Computed values

| Crystal | Space group | System | Theory | Remark | Result |
|---|---|---|---|---|---|
| substrate-free cubic CeO₂ film (Fm-3m fluorite phase, (110) orientation, 5 cation layers) | - | unpassivated | one-shot HSE06 on r2SCAN+rVV10 orbitals and geometries | not checked against measurements | surface energy σ (mean of both faces) 1.19 J/m²; energy relative to the bulk cubic (fluorite, Fm-3m) phase 617.2 meV per cation |
| 7-cation-layer unsupported (100) slab of anatase TiO₂ (space group I41/amd) | - | unpassivated | r2SCAN on r2SCAN+rVV10 geometries | not checked against measurements | surface energy σ (mean of both faces) 0.82 J/m²; magnitude of the vacuum-level step across the film 0.00 eV |
| isolated slab with 5 metal-atom layers built from bulk antipolar Pbca Hf₀.₅Zr₀.₅O₂ in the (011) orientation | - | indexed with a = 10.0 Å, b = 5.2 Å, c = 5.1 Å, alternating Hf/Zr layers, no adsorbates | one-shot HSE06 on r2SCAN+rVV10 orbitals and geometries | not checked against measurements; it may have no barrier to the lower form; only metastable | surface energy σ (mean of both faces) 1.72 J/m²; energy with respect to the bulk monoclinic (P21/c) phase 839.5 meV per cation |
| free-standing (111) slab of monoclinic (P21/c) HfO₂ with 5 cation layers | - | H₂O adsorbed on both faces, 3 per 49 Å² on each | r2SCAN+rVV10 | this method missed its lab check | surface energy σ (mean of both faces, relative to the crystal and free H2O at 0 K) 0.13 J/m²; E_ads per H₂O on the clean slab (negative if exothermic) -1.621 eV |
| (001) slab in vacuum with 6 cation layers cleaved from bulk θ-Al₂O₃ (space group C2/m) | - | Miller indices referred to a 11.8 × 2.9 × 5.6 Å cell, 2×1 surface cell, 1 H₂O adsorbed per 34 Å² cell on each surface | r2SCAN on r2SCAN+rVV10 geometries | the same calculation in r2SCAN+rVV10 missed its lab check | surface energy σ (mean of both faces, relative to the crystal and free H2O at 0 K) 0.84 J/m²; E_ads per H₂O on the clean slab (negative if exothermic) -3.560 eV |
| titanium trialuminide (Al₃Ti) | I4/mmm | (211) facet, outer planes as cut: Al/Ti/Al/Al at depths of 0.0/0.4/0.8/1.3 Å, axes: 3.8 × 3.8 × 8.6 Å | rev-vdW-DF2 | not checked against measurements | surface energy σ (at mid-range chemical potentials) 2.06 J/m²; surface energy σ (Al-poor limit) 2.03 J/m²; surface energy σ (Al-rich limit) 2.09 J/m² |
| copper dialuminide (CuAl₂) | I4/mcm | (101) facet, outer planes as cut: Cu/Al/Al/Cu at depths of 0.0/0.3/1.5/1.9 Å, axes: 6.0 × 6.0 × 4.9 Å | RPBE//rev-vdW-DF2 | not checked against measurements | surface energy σ (at mid-range chemical potentials) 1.39 J/m² |
| isolated slab with 6 metal-atom layers built from bulk antipolar Pbca ZrO₂ in the (100) orientation | - | both surfaces with 1 × (2 Cl in place of one O) per 27 Å² cell each, indexed to a 10.1 Å × 5.3 Å × 5.1 Å cell | r2SCAN on r2SCAN+rVV10 geometries | not checked against measurements | surface energy σ (mean of both faces, relative to the crystal and free HCl and H2O at 0 K) 1.01 J/m²; energy with respect to the bulk monoclinic (P21/c) phase and isolated HCl and H₂O molecules at 0 K 321.6 meV per cation; bulk energy difference ΔE, parent phase minus monoclinic (P21/c) phase 39.8 meV per cation; total-energy change per oxygen atom of the bare film replaced by 2 Cl, with uptake of HCl and release of H₂O (exothermic if negative) -1.446 eV; magnitude of the vacuum-level step across the film 0.00 eV |
| RhSi | Pnma | (001) surface, outer planes as cut: Rh/Si/Si/Rh at depths of 0.0/0.9/1.7/2.6 Å, axes: 5.6 × 3.1 × 6.4 Å | optB88-vdW//rev-vdW-DF2 | not checked against measurements | surface energy σ 2.56 J/m² |
| freestanding (0001)-oriented film of wurtzite AlN (P63mc, 4 cation layers thick) | - | (2×2) surface cell of 33 Å², F⁻ added to the positive face and H⁺ to the negative face, 3 of each | LDA on r2SCAN+rVV10 geometries | not checked against measurements | surface energy σ (mean of both faces, relative to the crystal and free HF at 0 K) -0.10 J/m²; E_rel (refs. bulk P63mc WZ and free HF, 0 K) -26.9 meV per cation |
| free-standing SnO₂(110) (α-PbO₂-type parent phase, Pbcn, No. 60, thickness of 6 cation layers) | - | hkl relative to a 4.7 Å × 5.7 Å × 5.2 Å cell, unpassivated | one-shot HSE06 on r2SCAN+rVV10 orbitals and geometries | not checked against measurements | surface energy σ (mean of both faces) 1.40 J/m²; energy above the bulk P42/mnm rutile phase 343.0 meV per cation; energy of the parent bulk crystal relative to bulk rutile (P42/mnm) 59.5 meV per cation |
| ruthenium (Ru) | P6₃/mmc | (101̄5) facet, outer planes as cut: Ru/Ru/Ru/Ru at depths of 0.0/0.7/0.8/1.5 Å | r2SCAN+rVV10//rev-vdW-DF2 | not checked against measurements | surface energy σ 3.63 J/m² |
| vanadium disilicide (VSi₂) | P6₂22 | (202̄1) facet, outer planes as cut: VSi2/VSi2/Si/VSi at depths of 0.0/0.6/1.2/1.3 Å | optB88-vdW//rev-vdW-DF2 | not checked against measurements | surface energy σ 2.35 J/m² |
| zirconium disilicide (ZrSi₂) | Cmcm | (100) facet, axes: 3.7 × 14.8 × 3.7 Å | rev-vdW-DF2 | not checked against measurements | surface energy σ 2.08 J/m² |
| a free-standing (0001) film of 5 cation layers cut from α (corundum, R-3c) Ga2O3 | - | indexed on a 5.0 × 5.0 × 13.4 Å cell, bare | PBEsol on r2SCAN+rVV10 geometries | not checked against measurements | surface energy σ (mean of both faces) 1.11 J/m²; energy relative to the bulk β (C2/m) phase 324.5 meV per cation; energy of the crystal that it was cut from relative to the bulk β (C2/m) phase 24.7 meV per cation; magnitude of the vacuum-level step across the film 0.00 eV |
| platinum silicide (PtSi) | Pnma | (102) facet, outer planes as cut: Pt/Si/Pt/Pt at depths of 0.0/0.1/0.7/1.3 Å, axes: 5.7 × 3.6 × 6.0 Å | optB88-vdW//rev-vdW-DF2 | not checked against measurements | surface energy σ (at mid-range chemical potentials) 2.07 J/m² |